Computed values

crystal & space group & method & mean atomic volume [Å3/atom] \\
\hline
Cu2ZnGeS2Te2 & No. 5 & SevenNet-l3i5 (machine-learned potential) & 23 \\
rubidium calcium lutetium fluoride (RbCaLuF6) & No. 174 & PET-MAD-S 1.6 (machine-learned potential) & 13 \\